First-principles data

WTiN in P3m1 was studied in vdW-DF-cx, where its mean density of states in a window of roughly ±0.4 eV centred on E_F equals 0.426 states/eV per atom.
tetragonal iron(II) telluride was studied in r²SCAN+rVV10, where its mean density of states in a window of roughly ±0.4 eV centred on E_F equals 0.637 states/eV per atom, its spin polarization near E_F equals 1.77 % and its maximum atom-resolved spin moment equals 2.714 μ_B. Experimentally, it has an ordered moment of 2 μB (for Fe, approximate, slightly off-stoichiometric).
Within WC, a two-dimensional (2D) nanosheet of WTiTe₃S is found to have a mean density of states in a window of roughly ±0.4 eV centred on E_F of 0.563 states/eV per atom.
Within DFT (PBEsol), the Ru_Co defect in NiCoSi₄ in Pmmn (sublattice concentration 1/4) is found to have a mean density of states in a window of roughly ±0.4 eV centred on E_F of 0.239 states/eV per atom.
Within DFT (PBE), C substituting for N in Ti4BNS2 in P-3m1 (1 in 4) is found to have a mean density of states in a window of roughly ±0.4 eV centred on E_F of 0.311 states/eV per atom.
Within DFT (PBE), ThCr2Si2-type Ni₂KSe₂ is found to have a mean density of states in a window of roughly ±0.4 eV centred on E_F of 1.127 states/eV per atom.
The V_C⁰ defect in LaBC in I4mm (periodic cell with 24 atoms) was studied in r²SCAN+D4, where its mean density of states in a window of roughly ±0.4 eV centred on E_F equals 0.370 states/eV per atom.
Within DFT (PBE), the N_C defect (next to 6 Nb) in Nb₃ZrC₄ in R-3m (sublattice concentration 1/16) is found to have a mean density of states in a window of roughly ±0.4 eV centred on E_F of 0.308 states/eV per atom.